DFT results

Crystal; Space group; Case; Theory; Average volume per atom [Å³ per atom]
Nb3Co2Cu; P-3m1; uniaxial [11-20] strain of -1%; r²SCAN+rVV10; 14.0